DFT results

crystal  symmetry  system  functional  remark  result
HfSc2MgO6  R3  -  r2SCAN+rVV10  doubtful  hole effective mass (harmonic mean over directions) 1.404 m_0
Ti2HfScN4  P2/m  -  SevenNet-l3i5 (machine-learned potential)  without LO-TO splitting  highest Γ-point phonon frequency 567 cm^-1
W3NbTa2  Cmmm  -  HISS+SOC  -  volume per atom 16.7 Å^3/atom
Sc2O2Se  P-3m1  -3% uniaxial strain along [0001]  MS-PBEl  -  strain energy 8.254 meV/atom; uniaxial stress (tension positive) -5.753 GPa
MnBaCs2Br6  P-3m1  -  r²SCAN  -  maximum local spin moment 4.626 μ_B
YAlCO  P63mc  -  GGA-PBEsol  without LO-TO splitting  highest Γ-point phonon frequency 772 cm^-1
ordered MgHf0.5Ti0.5O3  R3  -  GGA-PBEsol  -  mean high-frequency relative permittivity 4.735; n∞ (orientational average) 2.176; optical birefringence (extraordinary minus ordinary) -0.052
Fe2Sr2OS2Cl2  I4/mmm  -2% uniaxial strain along [001]  r²SCAN  -  D(E) averaged from about 0.2 eV below to about 0.2 eV above EF 0.349 states/eV per atom; spin polarization around the Fermi energy -97.34 %; maximum local spin moment 3.505 μ_B; strain energy 2.145 meV/atom; uniaxial stress (tension positive) -1.796 GPa
In5N4  R-3m  -  rVV10  -  formation energy from the elements 0.27 eV per atom
InMg8  I4/mmm  -  PET-OMat-S (machine-learned potential)  -  formation energy from the elements -0.03 eV per atom
ordered Ga0.2Sc0.8N  I-4  -  GGA-PBEsol  -  electron band mass 1.87 m_0
SnHg7  Fm-3m  -  GGA-PBEsol  -  lowest Γ-point phonon frequency excluding acoustic modes (imaginary reported as negative) 11.40 cm^-1